Simulation summary

Task: estimate the PBE0-D3(BJ)//ωB97X-D3(BJ) result for dissociative electron ionisation of an isolated MoO₂(OH) molecule into MoO₂⁺, neutral OH and 2 outgoing electrons (remark: not checked against measurements).
Answer: reaction threshold energy from thermochemistry at 0 K 13.45 eV

Q: What does ωB97M-V//ωB97X-D3(BJ) give for the electron-impact fragmentation of PCl₅ gas into the cation PCl₄⁺ and the atomic anion Cl⁻ (remark: not checked against measurements)?
A: The reaction threshold energy from thermochemistry at 0 K is 5.63 eV.

Task: estimate the r²SCAN-D4//ωB97X-D3(BJ) result for the gas-phase dissociative ionization e⁻ + HfCl3(OPh) → HfCl2(OPh)⁺ + Cl + 2 e⁻ (remark: not checked against measurements).
Answer: reaction threshold energy from thermochemistry at 0 K 12.39 eV

Task: estimate the r²SCAN-D4//ωB97X-D3(BJ) result for the SnCl(OH)⁻ + Cl dissociation channel of electron attachment to an isolated SnCl₂(OH) molecule (remark: not checked against measurements).
Answer: reaction threshold energy from thermochemistry at 0 K 0.83 eV

Task: estimate the CCSD(T)//ωB97X-D3(BJ) result for the gas-phase DEA reaction CoI₂ + e⁻ → CoI + I⁻ (remark: not checked against measurements).
Answer: reaction threshold energy from thermochemistry at 0 K 0.05 eV

Task: estimate the CCSD(T)//ωB97X-D3(BJ) result for the gas-phase dissociative ionization e⁻ + AlMe(iPr) → AlMe⁺ + iPr + 2 e⁻ (remark: not checked against measurements).
Answer: reaction threshold energy from thermochemistry at 0 K 9.25 eV

Task: estimate the B2GP-PLYP-D3(BJ)//ωB97X-D3(BJ) result for the GeCl₂I⁻ + I dissociation channel of electron attachment to an isolated GeCl₂I₂ molecule (remark: not checked against measurements).
Answer: reaction threshold energy from thermochemistry at 0 K -1.30 eV

Task: estimate the CCSD(T)//ωB97X-D3(BJ) result for the gas-phase DEA reaction InHFCl + e⁻ → InFCl + H⁻ (remark: not checked against measurements).
Answer: reaction threshold energy from thermochemistry at 0 K 2.19 eV

Task: estimate the B2GP-PLYP-D3(BJ)//ωB97X-D3(BJ) result for the gas-phase ion-pair formation e⁻ + Rh(C5Me5)(CO)2 → Rh(C5Me5)(CO)⁻ + CO⁺ + e⁻ (remark: not checked against measurements).
Answer: reaction threshold energy from thermochemistry at 0 K 15.19 eV

Q: What does r²SCAN-D4//ωB97X-D3(BJ) give for the reaction AsO(OH)₂(g) + e⁻ → AsO(OH)(g) + OH⁻(g) (remark: not checked against measurements)?
A: The reaction threshold energy from thermochemistry at 0 K is 0.06 eV.

Q: What does CCSD(T)//ωB97X-D3(BJ) give for the gas-phase dissociative ionization e⁻ + TiCpF → TiF + Cp⁺ + 2 e⁻ (remark: not checked against measurements)?
A: The reaction threshold energy from thermochemistry at 0 K is 13.09 eV.

Task: estimate the PBE0-D3(BJ)//ωB97X-D3(BJ) result for the gas-phase dissociative electron attachment e⁻ + RuMe4 → RuMe3⁻ + CH3 (remark: not checked against measurements).
Answer: reaction threshold energy from thermochemistry at 0 K 1.83 eV

Task: estimate the ωB97M-V//ωB97X-D3(BJ) result for the gas-phase dissociative ionization e⁻ + PEt → P + C2H5⁺ + 2 e⁻ (remark: not checked against measurements).
Answer: reaction threshold energy from thermochemistry at 0 K 10.64 eV

Q: What does PBE0-D3(BJ)//ωB97X-D3(BJ) give for the gas-phase dissociative electron attachment e⁻ + CHBrI → CBrI + H⁻ (remark: not checked against measurements)?
A: The reaction threshold energy from thermochemistry at 0 K is 3.31 eV.

Task: estimate the B2GP-PLYP-D3(BJ)//ωB97X-D3(BJ) result for the gas-phase dissociative ionization e⁻ + AuMe(PH3) → AuMe + PH3⁺ + 2 e⁻ (remark: not checked against measurements).
Answer: reaction threshold energy from thermochemistry at 0 K 11.19 eV

Q: What does ωB97M-V//ωB97X-D3(BJ) give for the electron-impact fragmentation of SnF₂I gas into the cation SnFI⁺ and the atomic anion F⁻ (remark: not checked against measurements)?
A: The reaction threshold energy from thermochemistry at 0 K is 8.74 eV.

Q: What does PBE0-D3(BJ)//ωB97X-D3(BJ) give for dissociative electron attachment to gas-phase Mo(CO)₅(OH₂) producing Mo(CO)₄(OH₂)⁻ and CO (remark: not checked against measurements)?
A: The reaction threshold energy from thermochemistry at 0 K is 0.31 eV.

Task: estimate the CCSD(T)//ωB97X-D3(BJ) result for the gas-phase dissociative ionization e⁻ + HfF2(NH2) → HfF2 + NH2⁺ + 2 e⁻ (remark: not checked against measurements; the spin-orbit correction may lower a closed shell slightly too much).
Answer: reaction threshold energy from thermochemistry at 0 K 15.37 eV

Task: estimate the r²SCAN-D4//ωB97X-D3(BJ) result for the gas-phase dissociative electron attachment e⁻ + GeH(SiH3) → Ge(SiH3) + H⁻ (remark: not checked against measurements).
Answer: reaction threshold energy from thermochemistry at 0 K 2.14 eV

Task: estimate the PBE0-D3(BJ)//ωB97X-D3(BJ) result for the gas-phase dissociative ionization e⁻ + HfCpMe → HfCp⁺ + CH3 + 2 e⁻ (remark: not checked against measurements; a ground state's spin is unsure).
Answer: reaction threshold energy from thermochemistry at 0 K 8.97 eV

Q: What does PBE0-D3(BJ)//ωB97X-D3(BJ) give for the electron-impact fragmentation of N₂H gas into the cation N₂⁺ and the atomic anion H⁻ (parent molecule: diazenyl radical) (remark: not checked against measurements; the neutral has a lower form)?
A: The reaction threshold energy from thermochemistry at 0 K is 15.05 eV.

Task: estimate the ωB97M-V//ωB97X-D3(BJ) result for the gas-phase dissociative ionization e⁻ + InMe2(GeH3) → InMe(GeH3) + CH3⁺ + 2 e⁻ (remark: not checked against measurements).
Answer: reaction threshold energy from thermochemistry at 0 K 12.43 eV

Task: estimate the r²SCAN-D4//ωB97X-D3(BJ) result for the gas-phase ion-pair formation e⁻ + In(Me-amd) → In⁺ + Me-amd⁻ + e⁻ (Me-amd: N,N'-dimethylacetamidinato) (remark: not checked against measurements).
Answer: reaction threshold energy from thermochemistry at 0 K 7.46 eV

Task: estimate the PBE0-D3(BJ)//ωB97X-D3(BJ) result for dissociative electron ionisation of an isolated HfI₂ molecule into HfI⁺, atomic iodine and 2 outgoing electrons (remark: not checked against measurements; includes a large, rough spin-orbit shift).
Answer: reaction threshold energy from thermochemistry at 0 K 10.60 eV